DFT results

Task: estimate the PBEsol on HSE06 geometries result for B on Si's site next to Hf on Si's site in alpha-quartz SiO2 (P3221) (charge 0, spin 1/2, about C1 symmetry, nucleus: O with 1 B at 1.49 Å and 1 Si at 1.65 Å, 2.09 Å from the atom with the most spin).
Answer: isotropic ¹⁷O hyperfine coupling a -20.1 MHz, axial ¹⁷O hyperfine coupling b (A∥ = a + 2b) -64.1 MHz, quadrupole coupling eQVzz/h of ¹⁷O 7.64 MHz and net spin on the atom (in its Voronoi cell) 0.398 electrons

Task: estimate the PBE0-D3(BJ) on r²SCAN+rVV10 geometries result for the reaction Si-Si + CH3OH → Si-OCH3 + H-Si of one molecule with one Si-Si bond in hydrogenated a-Si containing 10 atomic percent hydrogen (represented by H12Si108) (at one 2.43 Å bond picked for a low product, with the attacked Si bonded to 4 Si, and the leaving Si to 4 Si at angles of 62°, 91° and 119° to the bond) (remark: not checked against measurements; a learned potential made the glass; some cells of the glass have a lower form).
Answer: energy of the molecule beside the bond before it reacts (relative to the free gas and the empty glass) 1.24 eV